[SevenNet-0 (machine-learned potential)] WRuIrCo in Pmmm, #47 (remark: without LO-TO splitting): highest zone-center phonon = 175 cm-1
[r2SCAN meta-GGA] ordered Ge0.2Si0.8 in R-3m, #166 (remark: without LO-TO splitting): highest zone-center phonon = 507 cm-1
[MACE-MPA-0 (machine-learned potential)] Sr2RuRhFe2Si4 in C222 (remark: without LO-TO splitting): highest zone-center phonon = 362 cm-1
[HSE06+D3(BJ)] Cu2SnGeO6 in Pmm2, #25 (remark: not the ground state; without LO-TO splitting): highest zone-center phonon = 829 cm-1
[SevenNet-0 (machine-learned potential)] Pd2Co5NiGe4 in Fmm2, #42 (remark: without LO-TO splitting): highest zone-center phonon = 325 cm-1
[SevenNet-l3i5+D3(BJ) (machine-learned potential)] Ga2SnSi3O11 in P1 (remark: without LO-TO splitting): highest zone-center phonon = 1077 cm-1
[r2SCAN meta-GGA] YNbO4 in F-43m, #216 (remark: without LO-TO splitting): highest zone-center phonon = 957 cm-1 [experiment: YNbO4 (M fergusonite (monoclinic), C2/c): highest zone-centre phonon 815 cm⁻¹ (powder, Raman-active modes only, Raman spectroscopy)]
[r2SCAN meta-GGA] In5AlP4As2 in P3m1, #156, +2.4% (0001) biaxial strain, out-of-plane dimension fixed (remark: without LO-TO splitting): highest zone-center phonon = 413 cm-1
[SevenNet-0 (machine-learned potential)] MgPt2In in Fm-3m, #225 (remark: without LO-TO splitting): highest zone-center phonon = 214 cm-1
[PET-OMAD-S (machine-learned potential)] TaV2Mo5 in I4/mmm, #139, at the lattice parameters of TaNb2Mo5 (remark: without LO-TO splitting): highest zone-center phonon = 265 cm-1
[GGA-PBEsol] vacancy-ordered double perovskite Rb2PtCl6 in Fm-3m (remark: without LO-TO splitting): highest zone-center phonon = 339 cm-1
[rVV10] P2OS2 in Cmc2_1, #36, at the lattice parameters of As2OS2 (remark: without LO-TO splitting): highest zone-center phonon = 1080 cm-1